Simulation summary

[ωB97X-D3(BJ)] intermediate of the gas-phase reaction Mo(N(CH3)2)4 + Si(NH2)4 → Mo(N(CH3)2)3(NH2) + Si(NH2)3(N(CH3)2), singlet, with both the old and the new bonds; second reactant: a molecular model of an amino group; surface modeled: silicon nitride (remark: spin-contaminated): Mo-N distance (bond that the reaction breaks) = 2.25 Å, Mo-N Mayer bond order (bond that the reaction breaks) = 0.37, Si-N distance (bond that the reaction breaks) = 1.81 Å, Si-N Mayer bond order (bond that the reaction breaks) = 0.94, Mo-N distance (bond that the reaction forms) = 2.31 Å, Mo-N Mayer bond order (bond that the reaction forms) = 0.39